Computed values

ordered PtSb0.5As0.5 (P-6m2), +1% biaxial strain in the (0001) plane by GGA-PBEsol => strain normal to the (0001) plane -0.728 %